Calculated properties

Task: estimate the r²SCAN result for InGaZnO₄ in the R3m structure with 25% Sb occupancy of the Ga positions (dopant density 3.1×10²¹ cm⁻³) (Ga and Zn ordered into separate layers, periodic C_1h impurity centers in the neutral charge state, lattice vectors from r2SCAN before doping, SOC off) (remark: not checked against measurements).
Answer: shift on doping of the lowest level into which the conduction band edge splits -2.118 eV, spectral weight of the lowest level into which the conduction band edge splits 10 %, shift on doping of the second-lowest level into which the conduction band edge splits 0.929 eV and spectral weight of the second-lowest level into which the conduction band edge splits 63 %

Q: What does r²SCAN give for GaAlAs2 (P-4m2) with Be on 3.12% of the Ga sites (3.4×10²⁰ cm⁻³) (ordered alloy, periodic array of neutral dopants, at the undoped r2SCAN lattice, no spin-orbit coupling) (remark: not checked against measurements)?
A: The shift on doping of the lowest level into which the conduction band edge splits is 0.032 eV, the spectral weight of the lowest level into which the conduction band edge splits is 91 %, the shift on doping of the second-lowest level into which the conduction band edge splits is 0.120 eV and the spectral weight of the second-lowest level into which the conduction band edge splits is 7 %.

Task: estimate the TASK on r²SCAN geometries result for diamond (Fd-3m) with As on 1.56% of the C sites (2.8×10²¹ cm⁻³) (periodic array of neutral dopants, at the undoped r2SCAN lattice, no spin-orbit coupling) (remark: not checked against measurements).
Answer: shift on doping of the lowest level into which the conduction band edge splits -0.311 eV, spectral weight of the lowest level into which the conduction band edge splits 51 %, shift on doping of the second-lowest level into which the conduction band edge splits -0.099 eV and spectral weight of the second-lowest level into which the conduction band edge splits 47 %

Q: What does HSE06 on r²SCAN geometries give for MgZnO₂ (Pmc21) with 6.25% of the Zn sites occupied by Sb (1.3×10²¹ cm⁻³) (long-range-ordered alloy, q = 0 dopant with periodic images, r2SCAN lattice of the undoped host, site point group m, no SOC) (remark: not checked against measurements; another form is close in energy, and other methods may prefer it)?
A: The shift on doping of the lowest level into which the conduction band edge splits is -2.789 eV, the spectral weight of the lowest level into which the conduction band edge splits is 17 %, the shift on doping of the second-lowest level into which the conduction band edge splits is 0.196 eV and the spectral weight of the second-lowest level into which the conduction band edge splits is 79 %.

Q: What does r²SCAN give for ZnO (P63mc) with Mo on 6.25% of the Zn sites (2.6×10²¹ cm⁻³) (periodic array of neutral dopants, at the undoped r2SCAN lattice, site symmetry m, no spin-orbit coupling) (remark: not checked against measurements; another form is close in energy, and other methods may prefer it)?
A: The shift on doping of the lowest level into which the conduction band edge splits (majority spin) is -0.187 eV, the spectral weight of the lowest level into which the conduction band edge splits (majority spin) is 76 %, the shift on doping of the second-lowest level into which the conduction band edge splits (majority spin) is 0.039 eV and the spectral weight of the second-lowest level into which the conduction band edge splits (majority spin) is 15 %.

Q: What does HSE06 on r²SCAN geometries give for cubic BN (F-43m) with a 6.25% C fraction on the N sublattice (5.3×10²¹ cm⁻³) (periodic dopants in the neutral charge state, lattice vectors of the r2SCAN-relaxed undoped host, spin-orbit effects omitted) (remark: not checked against measurements)?
A: The shift on doping of the lowest level into which the conduction band edge splits is 0.152 eV, the spectral weight of the lowest level into which the conduction band edge splits is 67 %, the shift on doping of the second-lowest level into which the conduction band edge splits is 0.390 eV and the spectral weight of the second-lowest level into which the conduction band edge splits is 33 %.

Q: What does r²SCAN give for Zn₂SnO₄ (P₄₁₂₂) with Ge replacing 6.25% of the Zn atoms, i.e. 1.5×10²¹ Ge atoms per cm³ (neutral dopants periodically arranged on sites of symmetry 2 with 4-fold oxygen coordination, undoped lattice constants from r2SCAN, SOC omitted) (remark: not checked against measurements; another form is close in energy, and other methods may prefer it; the conduction band edge is ill-defined)?
A: The shift on doping of the lowest level into which the conduction band edge splits is -0.839 eV, the spectral weight of the lowest level into which the conduction band edge splits is 60 %, the shift on doping of the second-lowest level into which the conduction band edge splits is 0.860 eV and the spectral weight of the second-lowest level into which the conduction band edge splits is 39 %.

Task: estimate the r²SCAN on r²SCAN+rVV10 geometries result for HfS₂:Br (space group P-3m1) with Br substituting 1.04% of S, [Br_S] = 3.1×10²⁰ cm⁻³ (non-SOC calculation, bulk layered phase, ordered array of charge-neutral dopants, undoped lattice constants from r2SCAN+rVV10) (remark: not checked against measurements).
Answer: shift on doping of the lowest level into which the conduction band edge splits -0.058 eV, spectral weight of the lowest level into which the conduction band edge splits 24 %, shift on doping of the second-lowest level into which the conduction band edge splits -0.014 eV, spectral weight of the second-lowest level into which the conduction band edge splits 59 %, shift on doping of the third-lowest level into which the conduction band edge splits 0.096 eV and spectral weight of the third-lowest level into which the conduction band edge splits 16 %

Task: estimate the TASK on r²SCAN geometries result for cubic ZnS (F-43m) with a 6.25% Br fraction on the S sublattice (1.6×10²¹ cm⁻³) (periodic dopants in the neutral charge state, lattice vectors of the r2SCAN-relaxed undoped host, spin-orbit effects omitted) (remark: not checked against measurements).
Answer: shift on doping of the lowest level into which the conduction band edge splits -0.199 eV, spectral weight of the lowest level into which the conduction band edge splits 83 %, shift on doping of the second-lowest level into which the conduction band edge splits 0.271 eV and spectral weight of the second-lowest level into which the conduction band edge splits 15 %

Q: What does LAK on r²SCAN geometries give for AlSb (space group F-43m) doped with 2.7×10²⁰ cm⁻³ Se occupying 1.56% of the Sb sublattice (periodically arranged neutral impurities, cell dimensions from r2SCAN+rVV10 for the undoped crystal, no spin-orbit interaction) (remark: not checked against measurements; its carriers are neither clearly free nor bound; the conduction band edge is ill-defined)?
A: The shift on doping of the lowest level into which the conduction band edge splits is -0.094 eV, the spectral weight of the lowest level into which the conduction band edge splits is 47 %, the shift on doping of the second-lowest level into which the conduction band edge splits is 0.058 eV and the spectral weight of the second-lowest level into which the conduction band edge splits is 51 %.

Task: estimate the LAK on r²SCAN geometries result for 3C-SiC (space group F-43m) doped with 1.5×10²¹ cm⁻³ Be occupying 3.12% of the Si sites (periodically repeated neutral impurity with 3m point symmetry, at the pure host's r2SCAN lattice constants, SOC not included) (remark: not checked against measurements; another form is close in energy, and other methods may prefer it).
Answer: shift on doping of the lowest level into which the conduction band edge splits (minority spin) 0.086 eV, spectral weight of the lowest level into which the conduction band edge splits (minority spin) 33 %, shift on doping of the second-lowest level into which the conduction band edge splits (minority spin) 0.177 eV and spectral weight of the second-lowest level into which the conduction band edge splits (minority spin) 66 %